Q: What does r2SCAN+rVV10 give for the reaction [C4H12NSi]* + Mo(MeCp)(CO)2(NO) → [C4H12NSi]Mo(MeCp)(CO)(NO)* + CO (Mo(MeCp)(CO)2(NO) = dicarbonyl(methylcyclopentadienyl)(nitrosyl)molybdenum) at a full inhibitor layer of bis(dimethylamino)dimethylsilane (bound by SiMe2(NMe2)2 + H* → SiC4H12N* + C2H7N; 2.1 per nm²) on amorphous SiO2 with 4.1 OH per nm² (1.45 nm² cell) (remark: not checked against measurements; an unconfirmed saddle; one patch of a glass that a learned potential made; the slab has a lower form)?
A: The apparent barrier (transition state vs. separated reactants) is 1.11 eV and the Ea from the adsorbed state is 1.88 eV.

Q: What does transition-state theory on optB88-vdW//r2SCAN+rVV10 give for tetrakis(dimethylamido)hafnium adsorbed on a full inhibitor layer of aniline (bound by aniline + OH* → C6H6N* + H2O; 4.6 per nm²) on m-HfO2(-111) with surface hydroxyls present as bridging OH (2.3 nm⁻²) and terminal OH (2.3 nm⁻²) (1.31 nm² cell) (remark: not checked against measurements; with estimated vibrations)?
A: The base-10 logarithm of the rate constant for desorption of the intact molecule in s⁻¹ at 150 °C is 10.2, the base-10 logarithm of the rate constant for desorption of the intact molecule in s⁻¹ at 250 °C is 11.9 and the base-10 logarithm of the rate constant for desorption of the intact molecule in s⁻¹ at 350 °C is 13.1.

Q: What does r2SCAN+rVV10 give for the reaction C2H5S* → C2H5* + S* at a full inhibitor layer of diethyl sulfide (bound by Et2S → C2H5S* + C2H5*; 2.5 per nm²) on Ru (0001), bare (1.57 nm² cell)?
A: The S–C separation at the saddle point for the bond that breaks is 2.19 angstrom, the lower limit of the transition-state imaginary frequency is 311 1/cm and the zero-point energy correction to the activation energy is -0.07 eV.

Task: estimate the transition-state theory on r2SCAN+rVV10 result for the reaction [C4H9S]* + Ru(EtCp)(NC4H4) → EtCp* + [C4H9S]Ru(NC4H4) (Ru(EtCp)(NC4H4) = (ethylcyclopentadienyl)(pyrrolyl)ruthenium) at a full inhibitor layer of butanethiol (bound by BuSH → C4H9S* + ½ H2; 5.6 per nm²), less one molecule per cell, on clean (100) surface of TiN (1.78 nm² cell, gas at 10 Pa) (remark: not checked against measurements; from a constrained structure, not a true saddle; its electronic state is in doubt; the final products' energy is unknown; the reference layer relaxed to a lower form; with estimated vibrations).
Answer: log10(net TOF / s⁻¹) at 150 °C, without competing reactions -49.1, log10(net TOF / s⁻¹) at 250 °C, without competing reactions -39.9 and log10(net TOF / s⁻¹) at 350 °C, without competing reactions -33.6

Task: estimate the transition-state theory on rev-vdW-DF2//r2SCAN+rVV10 result for AlCl3 adsorbed on a full inhibitor layer of butanethiol (bound by BuSH → C4H9S* + ½ H2; 6.1 per nm²) on bare W(110) (1.48 nm² cell, gas at 10 Pa) (remark: not checked against measurements; with estimated vibrations).
Answer: lg θeq for molecular adsorption at 250 °C, with no reactions considered -9.4

Task: estimate the rev-vdW-DF2//r2SCAN+rVV10 result for bis(ethylbenzene)molybdenum adsorbed on Cu (111), bare (1.48 nm² cell) (remark: this method missed its lab check on desorption; a structure isn't fully relaxed; crowded by its periodic images; the adsorbed molecule is an ion).
Answer: molecular E_ads, negative for exothermic adsorption -1.34 eV